Calculated properties

Within r2SCAN+rVV10, Hf0.5Zr0.5O2:Mg (Pca2₁, 6.25% cation-site substitution, 3.12% of O sites vacant for charge balance) ((001) film at 0% biaxial strain, one quasi-random Hf15Zr15Mg2O62 cell) is found to have an ECN of O of 3.4 and a mean O bond length of 2.129 angstrom.
A surface Al atom (bonded to F and 2 O, and to F of the adsorbate; 1.0 Å below the adsorbate-free surface's top heavy atom) beside intact adsorbed WF6 on amorphous Al2O3 with 7.2 F per nm² (coverage 0.90 per nm²) was studied in r2SCAN+rVV10 (remark: one small patch, and a learned potential made the glass; the surface is metastable, as it has a lower form; a bond of the surface opens), where its length of the Al–F bond equals 1.64 angstrom, its minimum bond distance r_min(Al–O) equals 1.74 angstrom, its longest Al-O bond distance equals 1.79 angstrom and its surface–adsorbate Al–F bond length equals 1.74 angstrom.
An Al atom (bonded to 4 O at 1.68 to 1.89 Å; 1.9 Å from the defect's centre; 0.9 Å into the amorphous Al2O3 from the interface) at an O vacancy (charge +2; 1.2 Å into the amorphous Al2O3 from the interface) in a stack of amorphous Al2O3 on amorphous SiO2 was studied in HSE06 ΔSCF (remark: atoms' shifts narrowly missed their lab check; one small model of the interface; includes a wider rearrangement of the stack; the frozen core made Al's shifts 12% off in test molecules), where its Al 2p CLS vs. mean BE inside defect-free a-Al2O3 equals 2.25 eV.
Lithium diffusing by the vacancy mechanism in WSi2 (I4/mmm) (on Si's site, paired with a vacancy of Si, rich limits set by the pure elements or spontaneous vacancies, ignoring other compounds) was studied in r2SCAN (remark: this method missed its lab check; may not be converged with the cell's size; diffusion in real samples may be far faster), where its W-rich activation energy for diffusion via equilibrium vacancies equals 2.57 eV and its Si-rich activation energy for diffusion via equilibrium vacancies equals 3.03 eV.
Within transition-state theory on optB88-vdW//r2SCAN+rVV10, the reaction Ta(NMe2)5 → C10H29N5Ta* + H* (by C-H scission; Ta(NMe2)5 = pentakis(dimethylamido)tantalum) at a full inhibitor layer of (dimethylamino)trimethylsilane (bound by SiMe3(NMe2) → SiC5H14N* + ½ H2; 1.9 per nm²) on Ru(0001) (clean surface) (1.57 nm² cell, gas at 10 Pa) (remark: not checked against measurements; an unconfirmed saddle; assumes that the H is carried off; the inhibitors move aside, over an unknown barrier; with estimated vibrations) is found to have a log10 of the site-normalized net reaction rate in s⁻¹ at 150 °C, with competing channels neglected of -4.9, a log10 of the site-normalized net reaction rate in s⁻¹ at 250 °C, with competing channels neglected of -5.2 and a log10 of the site-normalized net reaction rate in s⁻¹ at 350 °C, with competing channels neglected of -5.4.
Au on Si's site in 3C-SiC (F-43m) was studied in HSE06, where its PL FWHM (300 K, hole capture, initial charge -1) equals 0.35 eV.
Within r2SCAN, wurtzite GaN co-doped with Mg (8.33% of cation sites) and Si (8.33% of cation sites) (stress-free, one quasi-random Ga40Mg4Si4N48 cell, single domain) (remark: the same calculation in r2SCAN+rVV10 missed its lab check) is found to have a d33 of 2.7 pm/V, a d31 of -1.4 pm/V, a d15 of -3.0 pm/V and a thin-film piezoelectric coefficient d33,f along c, substrate-clamped of 1.96 pm/V.
Within PBE0-D3(BJ)//ωB97X-D3(BJ), gaseous MoI5 (name: molybdenum pentaiodide) (remark: not checked against measurements) is found to have a vertical ionization potential of 7.88 eV and an EA_ad of 4.07 eV.
NaLi5Sn4 (R3m) (r2SCAN structure) was studied in r2SCAN + Boltzmann transport with a constant mean free path (remark: this method missed its lab check), where its ordinary Hall coefficient for B ∥ a and ωcτ ≪ 1 at 295 K (RH < 0 for electrons) equals -12.6 ×10⁻¹⁰ m³/C, its RH (ordinary, B → 0, B ∥ c, T = 295 K, negative if electron-like) equals -5.00 ×10⁻¹⁰ m³/C and its directional mean of the ordinary Hall coefficient for ωcτ ≪ 1 at 295 K (RH < 0 for electrons) equals -10.1 ×10⁻¹⁰ m³/C.
Within r2SCAN, interstitial S in NiAl (Pm-3m) (most stable site, S next to 4 Ni and 2 Al) is found to have a nearest S–Ni separation of 2.03 angstrom, a nearest S–Al separation of 2.11 angstrom and a distance from S to the nearest ideal Ni lattice site of 1.49 angstrom.
Within ωB97X-D3(BJ), gaseous AsOCl2⁻ (singlet, anion of: dichlorooxoarsenic) is found to have a vibrational wavenumber in the harmonic approximation (mode 1 out of 6, lowest first) of 123 cm⁻¹, a vibrational wavenumber in the harmonic approximation (mode 2 out of 6, lowest first) of 206 cm⁻¹, a vibrational wavenumber in the harmonic approximation (mode 3 out of 6, lowest first) of 241 cm⁻¹, a vibrational wavenumber in the harmonic approximation (mode 4 out of 6, lowest first) of 291 cm⁻¹, a vibrational wavenumber in the harmonic approximation (mode 5 out of 6, lowest first) of 328 cm⁻¹ and a vibrational wavenumber in the harmonic approximation (mode 6 out of 6, lowest first) of 996 cm⁻¹.
Within r2SCAN+rVV10, wurtzite GaN co-doped with Zn (16.7% of cation sites) and Ti (16.7% of cation sites) ((0001) film at -2% biaxial strain, one quasi-random Ga32Zn8Ti8N48 cell) is found to have a (Z*11 + Z*22)/2 of Ga, mean, with axis 3 along c of 2.72 e, an average Born effective charge of Ga along the c axis of 2.86 e, a (Z*11 + Z*22)/2 of Zn, mean, with axis 3 along c of 1.87 e, an average Born effective charge of Zn along the c axis of 2.06 e, a (Z*11 + Z*22)/2 of Ti, mean, with axis 3 along c of 3.63 e and an average Born effective charge of Ti along the c axis of 3.83 e.
Hf0.5Zr0.5O2:Lu (Pca2₁, 18.8% cation-site substitution, 4.69% of O sites vacant for charge balance) (stress-free, one quasi-random Hf13Zr13Lu6O61 cell, single domain, axis 1 the long one and 3 along the polarization as counted from fluorite) was studied in LDA (remark: not checked against measurements; the polar phase is strongly distorted), where its 33 component of the piezoelectric stress tensor e equals -0.46 C/m², its 31 component of the piezoelectric stress tensor e equals 0.94 C/m², its 32 component of the piezoelectric stress tensor e equals -0.55 C/m², its 15 component of the piezoelectric stress tensor e equals 0.31 C/m² and its 24 component of the piezoelectric stress tensor e equals 0.95 C/m².
Within RPBE at r2SCAN's lattice, a germanium–hydrogen defect pair (Ge_Si–H_i) in Si (charge -1, C3v symmetry, local vibrational mode: the highest of 2, mainly a stretch of Si-H) (remark: rough, as the stretch pulls hard on its neighbours) is found to have a harmonic vibrational frequency (64-site supercell, single k-point) of 1260 cm⁻¹.
the gas-phase dissociative electron attachment e⁻ + GeMe3Cl → GeMe3⁻ + Cl was studied in CCSD(T)//ωB97X-D3(BJ) (remark: not checked against measurements), where its reaction threshold energy from thermochemistry at 0 K equals 3.24 eV.
Within RPBE//rev-vdW-DF2, surface-bound CH3 on the Ni-terminated (100) plane of delta-phase Ni2Si (unit-cell axes b < a < c) (1.05 nm² cell) (remark: not checked against measurements) is found to have an average chemisorption or physisorption energy per adsorbate at 9.6 per nm², negative if bound of -1.13 eV.
An O atom (of a hydroxyl; neighbours In at 2.21 Å (which has 6 O), In at 2.25 Å (5 O), In at 2.37 Å (6 O); H at 1.000 Å; 1.0 Å from the defect) at interstitial H (charge +1; as a hydroxyl; nearest metals Zn at 2.3 Å, In at 2.6 Å, In at 2.7 Å, In at 2.8 Å and In at 2.9 Å) in amorphous In-Ga-Zn oxide (In:Ga:Zn = 5:1:3) was studied in HSE06 ΔSCF on r2SCAN geometries (remark: a learned potential made the glass; without the cell's charged background, about 0.2 eV higher per unit of positive charge), where its O 1s chemical shift in binding energy, referenced to the average of all O sites in the defect-free film equals 0.89 eV.
An O atom (bonded to 1 Ga and 3 Zn; 3.15 Å from the defect) at an O vacancy holding one H (charge +1; as H on metal; the missing O was bonded to 2 Ga and 2 Zn; nearest metals Ga at 1.7 Å, Zn at 2.5 Å, Zn at 2.7 Å, Zn at 3.4 Å and Ga at 3.6 Å) in non-crystalline Ga-Zn oxide of metal composition Ga:Zn = 1:2 was studied in LAK on r2SCAN geometries (remark: such values missed their lab check; a learned potential made the glass; includes a lasting rearrangement of the glass), where its electric quadrupole coupling constant C_Q of the O-17 nucleus equals 2.34 MHz.
A C atom (bonded to 1 O at 1.40 Å and 3 C at 1.63 to 1.67 Å; bonded to the added O; 0.9 Å into the 4H-SiC from the interface at the Si face (0001) of 4H-SiC) at a C dangling bond (backed by three C, a C on a Si site of the top layer) with added OH (charge 0; 0.2 Å into the amorphous SiO2 from the interface at the Si face (0001) of 4H-SiC) in a stack of SiO2 on the polar faces of 4H-SiC (model 4) was studied in PBEsol ΔSCF on HSE06 geometries (remark: atoms' shifts narrowly missed their lab check; one small model of the interface), where its C 1s XPS peak shift toward higher binding energy relative to the mean line inside defect-free 4H-SiC equals 4.03 eV, its C 1s initial-state shift with respect to the average binding energy in the interior of the 4H-SiC without the defect equals 3.64 eV and its final-state (FS) part of the carbon 1s photoemission line shift from the interior average of the 4H-SiC in the absence of the defect equals 0.39 eV.
Within r2SCAN on r2SCAN+rVV10 geometries, a surface O atom (bonded to 3 In; level with the surface's top heavy atom; one of 3 alike) of (111)-oriented bixbyite In2O3 with a bare surface is found to have a ground-state partial charge on O from Bader analysis of -1.22 e and a Bader atomic charge q(O) in the core-hole final state, hole charge counted of -0.78 e.
Within rev-vdW-DF2, the ligand dissociation step Al(N(CH3)2)2L* → Al(N(CH3)2)L* + N(CH3)2* (L = N,N'-dimethylacetamidinate) on Al/Ir-terminated IrAl(110) (Me-amd: N,N'-dimethylacetamidinate) (remark: this method puts whole depositions too far uphill) is found to have a reaction energy for separately adsorbed reactants and products of -0.27 eV.
the conversion of [VO(OH)3] to [VO(C2H3O2)(OH)2(H2O)] by uptake of one C2H4O2 molecule in water (ligand, in any protonation state: acetate) was studied in ωB97M-V/C-PCM//B3LYP-D4 with no outer waters (remark: not checked against measurements, and ωB97M-V/SMD's mean absolute error on binding constants is 8.1 log units), where its log Keq at 25 °C equals -2.8.
An O atom (neighbours Ga at 1.83 Å (which has 4 O), In at 2.09 Å (5 O), In at 2.23 Å (6 O); 2.51 Å from the defect) at an O vacancy holding two H (charge +1; as H2; the missing O was bonded to 4 Ga; nearest metals Ga at 1.9 Å, Ga at 2.2 Å, Ga at 2.3 Å, Ga at 2.3 Å and Ga at 3.3 Å) in non-crystalline In-Ga oxide of metal composition In:Ga = 1:2 was studied in HSE06 on r2SCAN geometries (remark: a learned potential made the glass; this form is never the stable one in HSE06), where its s-orbital spin population in the atom's PAW sphere equals 0.006 electrons and its p component of the local spin magnetization in the PAW sphere equals 0.038 electrons.
Mn replacing Ru at the coincidence heterointerface of RuAl(110) and the Ti-terminated (111) face of TiN (substituting on the most open Ru site, one solute atom per 1.64 nm², matched at 13:21 surface cells, rotated by 11.3°, TiN strained by 1.7% and -1.2%) was studied in r2SCAN (remark: not checked against measurements; an idealized interface, with no sites tried inside the TiN), where its E_seg relative to a substitutional site in bulk RuAl (negative if bound) equals 0.64 eV.